Calculated properties

r2SCAN+rVV10 gives a bilayer of WSSe (S-W-Se from the bottom) on WSSe (Se-W-S from the bottom) in AbA BcB stacking (sites lettered from the bottom, anions in capitals, in an applied vertical field D/ε0, positive upward, atoms held fixed, steps are vacuum above minus below, without the applied field's own drop) (remark: not checked against measurements) a potential step ΔV under a vertical field of 2 V/nm of 2065.9 mV.

DFT-LDA gives a 4-layer stack of H-MoTe2 in AbA BcB CaC AbA stacking (sites lettered from the bottom, anions in capitals, in an applied vertical field D/ε0, positive upward, atoms held fixed, steps are vacuum above minus below, without the applied field's own drop) (remark: not checked against measurements) a potential step ΔV under a vertical field of 2 V/nm of 4858.0 mV.

r2SCAN+rVV10 predicts that a rhombohedral-stacked MoSe$_2$ bilayer in the AbA BcB configuration (sites lettered from the bottom, anions in capitals, in an applied vertical field D/ε0, positive upward, atoms held fixed, steps are vacuum above minus below, without the applied field's own drop) (remark: not checked against measurements) has a potential step ΔV under a vertical field of 2 V/nm of 2176.8 mV.

DFT-LDA gives an H-type MoS$_2$/WS$_2$ heterobilayer with AbA/CbC stacking (bottom/top) (sites lettered from the bottom, anions in capitals, strained to a common lattice, in an applied vertical field D/ε0, positive upward, atoms held fixed, steps are vacuum above minus below, without the applied field's own drop) (remark: not checked against measurements) a potential step ΔV under a vertical field of 2 V/nm of 2110.5 mV.

DFT-LDA gives a CuInP2S6-type monolayer of CuInP2Se6 in its polar form (the polar form is taken with its dipole pointing up, in an applied vertical field D/ε0, positive upward, atoms held fixed, steps are vacuum above minus below, without the applied field's own drop) (remark: not checked against measurements) a potential step ΔV under a vertical field of 2 V/nm of 1423.3 mV.